Calculated properties

r2SCAN gives a CsBaPO₄(001) slab (No. 11) a VBM depth below vacuum of 4.36 eV.
r2SCAN+rVV10 predicts that CdAlSbTe (R3m) has an average volume per atom of 31.7 Å^3/atom.
HSE06 gives BaSr2(PO4)2 (R-3m) an average volume per atom of 13.4 Å^3/atom.
r2SCAN predicts that BaPt₂As₂ (No. 129) has a ΔHf of -0.84 eV per atom.